At the PBEsol level, HfSnS2Te2 in Imma shows a density of states within about 0.4 eV of the Fermi level of 0.299 states/eV per atom.
At the r2SCAN+D3(BJ) level, Cd₃HgO₄ in Pmmm shows a density of states within about 0.4 eV of the Fermi level of 0.161 states/eV per atom.